LuRe2OsSi2 [Amm2] was studied in DFT-PBEsol, where its formation energy from the elements equals -0.53 eV atom⁻¹. Fe2VAl [I4/mmm] (non-spin-polarized) was studied in DFT-r2SCAN, where its formation energy from the elements equals -0.21 eV atom⁻¹. Within r2SCAN+rVV10, Cs6Fe4O7Se2 [P-3m1] is found to have a formation energy from the elements of -1.64 eV atom⁻¹. Within DFT-r2SCAN, La4Fe3O12 [P-1] is found to have a formation energy from the elements of -2.72 eV atom⁻¹.